## BiGaIn6 (space group P4/mmm), Hg dopant on an In site (next to 4 Ga and 8 In), 1 in 24
DFT (PBEsol) results
remark: doubtful
ΔE_sub: -0.18 eV